DFT results

* monoclinic C3 Lu2 N6 (C2/m, monoclinic): DFT (r2SCAN) bulk elastic modulus 118 GPa
* orthorhombic N3 Ti1 Zr2 (Immm, orthorhombic): DFT (r2SCAN) formation enthalpy -1.89 eV atom⁻¹
* orthorhombic Ga1 Hf1(111) surface (Cmcm, orthorhombic): DFT (r2SCAN) work function φ 4.50 eV
* tetragonal Al2 Au2 In1 Sn1 (P-4m2, tetragonal), H interstitial: BEEF-vdW M_tot(host cell + one H atom) − M_tot(host cell) 0.00 μ_B
* trigonal N3 Sc4 Tl2 (P-3m1, trigonal): DFT (r2SCAN) average volume per atom 15.5 A^3/atom
* orthorhombic La2 O5 Ti1 (Pnma, orthorhombic): DFT (r2SCAN) magnetic moment per atom 0.00 μB per atom
* cubic Ca1 Ga1 Pd2(331) surface (Fm-3m, cubic): DFT (r2SCAN) (remark: perhaps lowered by a distortion) surface formation energy 0.75 J m-2
* tetragonal Co2 Mg1 O14 Sr6 W1 (P4/n, tetragonal): r2SCAN+U (remark: the crystal is unstable) reaction energy for O₂ evolution -3.66 eV per molecule
* NaBa4Lu2ScH6O6 (P4nc): DFT (r2SCAN) average volume per atom 15.7 A^3/atom
* monoclinic Al2 P4 Sr3 (C2/c, monoclinic): DFT (r2SCAN) average volume per atom 24.9 A^3/atom
* trigonal Ca1 K2 Mg5 O30 Sb6 Sn4 (P3, trigonal): r2SCAN+rVV10 magnetic moment per atom 0.00 μB per atom
* tetragonal Ba1 Ru2 Zn9 (I4₁/amd, tetragonal): r2SCANh theoretical bandgap energy 0.00 eV